We ran r2SCAN+rVV10 on a shorted capacitor of wurtzite AlN (0001) between Rh(001) electrodes (8 cation planes thick, fcc Rh strained to fit the film, abrupt single-domain model, at the interface that the polarization points toward) (remark: not checked against measurements) and found that its areal number density of film Al to electrode Rh contacts is 33.6 per nm², its closest Al(film)···Rh(electrode) contact is 2.60 angstrom and its mean interfacial bond length between film Al and electrode Rh is 2.80 angstrom.